Computed values

Calculations on SrAuIn [Pnma] with r2SCAN meta-GGA yield a lattice vibrational free energy at 50 K of 15 meV atom⁻¹, a lattice vibrational free energy at 100 K of 7 meV atom⁻¹, a lattice vibrational free energy at 200 K of -25 meV atom⁻¹, a lattice vibrational free energy at 298 K of -70 meV atom⁻¹, a lattice vibrational free energy at 600 K of -249 meV atom⁻¹ and a lattice vibrational free energy at 1000 K of -548 meV atom⁻¹.
With r2SCAN meta-GGA, we obtain for AgBS₂ [P2₁] a lattice vibrational free energy at 50 K of 55 meV atom⁻¹, a lattice vibrational free energy at 100 K of 51 meV atom⁻¹, a lattice vibrational free energy at 200 K of 32 meV atom⁻¹, a lattice vibrational free energy at 298 K of 5 meV atom⁻¹, a lattice vibrational free energy at 600 K of -115 meV atom⁻¹ and a lattice vibrational free energy at 1000 K of -330 meV atom⁻¹.